Simulation summary

With rev-vdW-DF2, we obtain for diffusion of subsurface S toward the Ni/Si-terminated NiSi(111) surface (axes b < a < c, 1.3 S atoms/nm², from its most stable site up to 2.15 Å deep to that on the surface) (remark: not checked against measurements; a whole plane shifted sideways, so it may depend on the slab's size; metastable, as a structure with a displaced host atom lies over 1 eV lower; rough, as the saddle is mainly a motion of other atoms; the saddle leads to a state with a displaced host atom) a change in the energy barrier on including zero-point energy of -0.02 eV and a frequency factor at 300 °C of 7.2e+12 s⁻¹.

Calculations on migration of atomic oxygen into the Ir(211) stepped surface (the most weakly bound atom of an adsorbed layer of 9.6 O atoms/nm² (7 per cell), with the others left on the surface, from its most stable site on the surface to that up to 2.15 Å deep) with rev-vdW-DF2 (remark: not checked against measurements; rough, as the saddle is mainly a motion of other atoms; the saddle leads to a state with another adatom moved) yield a change in the energy barrier on including zero-point energy of 0 eV and a frequency factor at 300 °C of 4.1e+12 s⁻¹.